Calculated properties

We ran LDA (VWN) on cubic CoGaSn (No. 216) and found that its mean density of states in a window of roughly ±0.2 eV centred on E_F is 0.676 states/eV per atom and its avg. Fermi velocity v_F is 5.997 10⁵ m/s.
We ran DFT-LDA on hexagonal AlN2SiTi4 (No. 187) and found that its mean density of states in a window of roughly ±0.2 eV centred on E_F is 0.462 states/eV per atom.
When cubic Hf3MnO (No. 221) is calculated with PBEsol+SOC, the mean density of states in a window of roughly ±0.2 eV centred on E_F is 0.674 states/eV per atom, the highest spin moment of any atom is 3.055 μB and the largest magnitude of the atomic orbital moment μ_L is 0.016 μB.
When hexagonal ScZn6Zr (No. 187) (keeping the YZrZn6 lattice) is calculated with DFT (PBEsol), the mean density of states in a window of roughly ±0.2 eV centred on E_F is 0.451 states/eV per atom.
We ran r2SCAN meta-GGA on hexagonal BaNiZn (No. 187) and found that its mean density of states in a window of roughly ±0.2 eV centred on E_F is 0.490 states/eV per atom, its avg. Fermi velocity v_F is 4.547 10⁵ m/s, its Drude plasma energy ħω_p averaged over directions is 3.628 eV, its ab-plane unscreened plasma frequency is 3.848 eV, its bare c-axis plasma frequency ω_p,c is 3.143 eV and its direction-averaged ρλ is 21.36 10⁻¹⁶ Ω m².
When tetragonal PdTiZr (No. 129) is calculated with HSE06 hybrid DFT, the mean density of states in a window of roughly ±0.2 eV centred on E_F is 0.584 states/eV per atom.
We ran r2SCAN+D3(BJ) on monoclinic ordered Zr0.5Ti0.5Te2 (No. 10) (+2.4% isotropic strain within the (100) plane) and found that its mean density of states in a window of roughly ±0.2 eV centred on E_F is 0.322 states/eV per atom, its E(ε) − E(0) is 9.830 meV/atom and its average in-plane stress (σ_xx + σ_yy)/2 (tensile > 0) is 2.150 GPa.
When trigonal AlIn3N3P (No. 156) is calculated with HSE06 hybrid DFT, the mean density of states in a window of roughly ±0.2 eV centred on E_F is 0.072 states/eV per atom.
When tetragonal HgRhZr2 (No. 123) is calculated with r2SCAN meta-GGA (remark: doubtful: it relaxed to a cell whose proportions differ from the given one's by over 8%), the mean density of states in a window of roughly ±0.2 eV centred on E_F is 0.817 states/eV per atom and the avg. Fermi velocity v_F is 3.550 10⁵ m/s.
We ran WC on orthorhombic ordered Ge0.5Si2.5C (No. 38) (pressurized to 4.5 GPa) and found that its mean density of states in a window of roughly ±0.2 eV centred on E_F is 0.111 states/eV per atom.
We ran HISS on NbIr2Cu (P4/mmm) and found that its mean density of states in a window of roughly ±0.2 eV centred on E_F is 0.153 states/eV per atom and its avg. Fermi velocity v_F is 7.456 10⁵ m/s.
When tetragonal Ag4AsCuGa (No. 123) (keeping the Pd4CuGaAs lattice) is calculated with DFT (PBEsol), the mean density of states in a window of roughly ±0.2 eV centred on E_F is 0.292 states/eV per atom.
When trigonal Co2GeZn2 (No. 164) is calculated with HISS, the mean density of states in a window of roughly ±0.2 eV centred on E_F is 0.339 states/eV per atom.
When tetragonal AgGa2Zr (No. 123) (+3% isotropic strain within the (001) plane) is calculated with DFT-LDA, the mean density of states in a window of roughly ±0.2 eV centred on E_F is 0.359 states/eV per atom, the avg. Fermi velocity v_F is 6.489 10⁵ m/s and the average in-plane stress (σ_xx + σ_yy)/2 (tensile > 0) is 4.838 GPa.
We ran HSE06+D3(BJ) on SnTe (Cmcm) and found that its mean density of states in a window of roughly ±0.2 eV centred on E_F is 0.095 states/eV per atom.
We ran WC on tetragonal GaSiTa4 (No. 97) and found that its mean density of states in a window of roughly ±0.2 eV centred on E_F is 0.559 states/eV per atom.
We ran HSE06 hybrid DFT on rhombohedral Ni3PtS6 (No. 146) and found that its mean density of states in a window of roughly ±0.2 eV centred on E_F is 0.442 states/eV per atom.
When AlB2-type titanium diboride (No. 191) (+1.2% isotropic strain within the (10-10) plane) is calculated with rSCAN, the mean density of states in a window of roughly ±0.2 eV centred on E_F is 0.136 states/eV per atom, the E(ε) − E(0) is 5.106 meV/atom and the average in-plane stress (σ_xx + σ_yy)/2 (tensile > 0) is 7.637 GPa.
We ran r2SCAN meta-GGA on hexagonal CuPd2 (No. 194) and found that its mean density of states in a window of roughly ±0.2 eV centred on E_F is 1.002 states/eV per atom, its Drude plasma energy ħω_p averaged over directions is 6.402 eV, its ab-plane unscreened plasma frequency is 6.860 eV, its bare c-axis plasma frequency ω_p,c is 5.371 eV, its direction-averaged ρλ is 6.488 10⁻¹⁶ Ω m² and its in-plane ρλ product is 5.608 10⁻¹⁶ Ω m².
We ran SCAN on InAl3N3As (Pm) and found that its mean density of states in a window of roughly ±0.2 eV centred on E_F is 0.063 states/eV per atom.
When tetragonal Mo2Zr5 (No. 139) is calculated with DFT (PBEsol), the mean density of states in a window of roughly ±0.2 eV centred on E_F is 1.553 states/eV per atom.
When Ta3Ga (P4/mmm) is calculated with GAM, the mean density of states in a window of roughly ±0.2 eV centred on E_F is 0.564 states/eV per atom.
When orthorhombic O4PtRu (No. 65) ((001)-plane biaxial strain: +2.4%, cell clamped out of plane) is calculated with MS1, the mean density of states in a window of roughly ±0.2 eV centred on E_F is 0.581 states/eV per atom, the E(ε) − E(0) is 18.80 meV/atom and the average in-plane stress (σ_xx + σ_yy)/2 (tensile > 0) is 11.68 GPa.
When cubic NiPd2Sn (No. 225) is calculated with DFT (PBEsol), the mean density of states in a window of roughly ±0.2 eV centred on E_F is 0.570 states/eV per atom and the avg. Fermi velocity v_F is 6.032 10⁵ m/s.